Calculated properties

Within r²SCAN+rVV10, a 2D sheet of HfSe<sub>4</sub>W (space group Cm, #8) (1L) is found to have an average DOS within approximately ±0.2 eV of the Fermi level of 0.483 states/eV per atom. A Mn<sub>Hf</sub> center in C11b CuHf<sub>2</sub> (1 of 18 replaced) was studied in PBE, where its a equals 3.158 Å, its c equals 11.14 Å, its average bond length at the dopant site (12 nearest neighbors) equals 2.977 Å and its relative change in mean atomic volume equals -1.482 %. Within PBE, B<sub>2</sub>NP(11-20) (space group P3m1, #156) (8.6 Å thick film) is found to have an electron affinity (EA) of 3.90 eV. Within PBEsol, Cu<sub>3</sub>InO<sub>2</sub>(0001) (space group R-3m, #166) (6.5 Å thick film) is found to have a surface energy of 0.11 J/m2. Within PBE, a 2D sheet of AlGaI<sub>2</sub>P<sub>2</sub>Zn is found to have a mean nearest-neighbor separation of 2.408 Å, a thickness t measured between outermost atomic centres of 3.334 Å, an a of 5.636 Å, a unit-cell edge length b of 5.765 Å, a mean interatomic distance between aluminum and its 2 nearest neighbouring atoms of 2.363 Å and a mean interatomic distance between gallium and its 2 nearest neighbouring atoms of 2.343 Å. Ge<sub>2</sub>SiSn(11-20) (space group R3m, #160) (8.2 Å slab, dangling bonds saturated with H) was studied in optB88-vdW, where its ionization energy equals 4.43 eV. The (11-20) surface of NaBeAs (space group P63/mmc) (7.6 Å film) was studied in PBEsol, where its calculated smallest valence-to-conduction band gap at the same k-point equals 1.601 eV. Within LDA, CoMnP(0 1 0) (space group Pnma, #62) (3.4 Å thick film) is found to have a magnetic moment per atom of 1.09 Bohr magnetons per atom. A sheet of CrAsS4 was studied in r²SCAN (remark: not the ground state), where its ΔE<sub>f</sub> equals -0.43 eV atom⁻¹. Within PBEsol, Si substituting for C in a sheet of C (1 in 32) is found to have an a of 2.480 Å, a thickness t measured between outermost atomic centres of 1.246 Å, an average bond length at the dopant site (3 nearest neighbors) of 1.755 Å and a relative change in area per atom of 1.584 %. Within r²SCAN, WTi5C6 (space group C2/m) is found to have an average volume per atom of 10.1 Å3/atom. Within LDA, the (11-20) surface of CaSiGe (space group R3m) (5.8 Å film) is found to have an average DOS within approximately ±0.2 eV of the Fermi level of 0.792 states/eV per atom.